We ran PBE on InAl2NP2 (P3m1) (keeping the GaAl2NP2 lattice) (remark: without LO-TO splitting) and found that its highest Γ-point phonon frequency is 559 cm-1.
We ran LAK on Ge2SnN4 (Pm) and found that its electron effective mass is 0.22 m_e.
When a sheet of LiSbSe2 is calculated with LDA (remark: without LO-TO splitting), the highest Γ-point phonon frequency is 291 cm-1.
We ran Stillinger-Weber (force field) on Zn3SSeTe (P3m1) and found that its Voigt–Reuss–Hill shear modulus is 36.52 GPa, its VRH Young's modulus is 96.66 GPa, its stiffness matrix element C11 is 162.9 GPa, its stiffness matrix element C12 is 77.26 GPa, its stiffness matrix element C13 is 56.72 GPa and its stiffness matrix element C33 is 126.2 GPa.
When body-centered cubic molybdenum (under 8 GPa pressure) is calculated with PBE, the near-Fermi-level density of states (DOS, window half-width ≈ 0.2 eV) is 0.614 states/eV per atom and the average electron speed at the Fermi level is 8.071 10⁵ m/s.
We ran LDA on GeBi3SbSe7 (P3m1) (remark: doubtful: the gap is so narrow that the bands may be inverted) and found that its hole eff. mass (directional harmonic avg.) is 0.180 m_e.
When Ge3SiO8 (Cc) is calculated with LDA, the V/N is 8.7 Å³ per atom.
When ZnCdO2 (P4/mmm) (under 6 GPa pressure) is calculated with PBEsol, the volume change is -3.373 %.